DFT results

ZnAlAsSe (R3m), Al vacancy; r2SCAN with HSE06 band edges; emission width at 300 K (electron capture at charge 0): 0.29 eV
kyanite (Al$_{2}$SiO$_{5}$), $\mathrm{V_{O}}$, 2i site at (0.44, 0.72, 0.94); DD-RSH-CAM (remark: further charges may be stable); emission width at 300 K (electron capture at charge +1): 0.96 eV
calcium ferrite-type MgAl2O4 (Pnma), Li on Mg's site; r2SCAN with HSE06 band edges (remark: further charges may be stable); emission width at 300 K (electron capture at charge 0): 0.92 eV
Lu$_{2}$SiO$_{5}$ (lutetium oxyorthosilicate) (P2$_{1}$/c, monoclinic), $\mathrm{Al_{Si}}$; r2SCAN with HSE06 band edges (remark: further charges may be stable); emission width at 300 K (electron capture at charge 0): 0.72 eV
fergusonite lanthanum niobate (C2/c, monoclinic), $\mathrm{F_{O}}$, 8f site at (0.15, 0.29, 0.66); r2SCAN with HSE06 band edges; emission width at 300 K (hole capture at charge 0): 0.66 eV
AlVO$_{4}$ (aluminium vanadate) (C2/m, monoclinic), $\mathrm{Ni_{V}}$; r2SCAN with HSE06 band edges (remark: further charges may be stable); emission width at 300 K (hole capture at charge -2): 0.54 eV
cation-ordered wurtzite Zn$_{3}$WN$_{4}$, $\mathrm{V_{N}}$, position 2a, x/a = 0, y/b = 0.14, z/c = 0.62; r2SCAN with HSE06 band edges (remark: further charges may be stable); emission width at 300 K (hole capture at charge 0): 0.45 eV
CdAl$_{4}$As$_{4}$Se (R3m, rhombohedral), $\mathrm{V_{Cd}}$; r2SCAN with HSE06 band edges (remark: further charges may be stable); emission width at 300 K (electron capture at charge -1): 0.36 eV